{"compound": "CIPS (CIPS)", "method": "HSE06", "calculated VBM–CBM gap [eV]": 2.68}
{"compound": "Al2MgGeN4", "space_group": "Pmn21", "system": "temperature: 300, bands: hse06, carriers: holes, doping: 19", "method": "derived from AMSET without the carriers' screening of phonons (r²SCAN's bands fitted to HSE06's, with spin-orbit coupling), and from the phonons' Boltzmann equation (r²SCAN)", "peak p-type ZT at 300 K with the calculated lattice thermal conductivity": 0.0019}
{"compound": "ZrGd2O5", "space_group": "P21/c", "method": "r2SCAN", "remark": "the magnetic order is undecided", "maximum atomic magnetic moment μ_max [Bohr magnetons]": 6.84, "saturation magnetization [T]": 0.00, "energetic preference for ferromagnetism over the lowest-lying alternative ordering [meV per magnetic atom]": -2}
{"compound": "BeCd3Se4 (110) surface", "space_group": "I-42m", "method": "r2SCAN", "surface energy γ [J/m2]": 0.39}
{"compound": "BiSb3Te3", "space_group": "R-3m", "method": "r²SCAN+rVV10", "thermal-conductivity-weighted median phonon mean free path at 300 K from r2SCAN BTE calculations [nm]": 12.5, "Γ_4ph/Γ_total of heat-carrying phonons at 300 K (r2SCAN, BTE) [%]": 11.2, "increase in lattice thermal conductivity on isotopic purification at 300 K (dispersion-corrected r2SCAN) [%]": 0.6}
{"compound": "ZnK2Si2O6", "space_group": "C2221", "method": "HSE06", "calculated E_g^dir [eV]": 5.91}
{"compound": "TiGeSi", "space_group": "Fdd2", "method": "r²SCAN, with independent particles", "365 nm k value of the film": 2.82, "n_film(365 nm)": 3.48}
{"compound": "MnCaNaO4", "space_group": "Cmcm", "method": "r²SCAN+U", "maximum atomic magnetic moment μ_max [Bohr magnetons]": 1.51, "saturation magnetization [T]": 0.00, "energetic preference for ferromagnetism over the lowest-lying alternative ordering [meV per magnetic atom]": -1}
{"compound": "CdAlSbSe", "space_group": "I212121", "method": "r2SCAN", "total magnetic moment per atom [Bohr magnetons per atom]": 0.00}
{"compound": "BiMg3Sb (10-11) surface", "space_group": "P3m1", "method": "r2SCAN", "surface energy γ [J/m2]": 0.39}
{"compound": "MgHgTe2", "space_group": "I-42d", "system": "wavelength: 10600", "method": "at 10600 nm, r²SCAN carried to HSE06's gap by Miller's rule", "largest effective NLO coefficient among phase-matching directions at 10600 nm [pm/V]": 51.08, "d_eff²/n³ for phase-matched SHG at 10600 nm [pm²/V²]": 140.83, "powder SHG coefficient at 10600 nm [pm/V]": 55.51, "max. d_SHG (all polarizations parallel, λ = 10600 nm) [pm/V]": 75.84}
{"compound": "Lu2CaO4", "space_group": "Pnma", "method": "DD-RSH-CAM with spin-orbit coupling", "calculated VBM–CBM gap [eV]": 6.84}